* VKBrCl5 (Imm2): r²SCAN average Br nearest-neighbor distance 2.477 Å
* Cs2PuBr3Cl3 (P1): PBEsol average Br nearest-neighbor distance 2.733 Å
* ZrCs2Br3Cl3 (P1): r²SCAN average Br nearest-neighbor distance 2.647 Å
* InTlCaBr2Cl2 (Cm): r²SCAN average Br nearest-neighbor distance 2.908 Å, average Cl nearest-neighbor distance 2.716 Å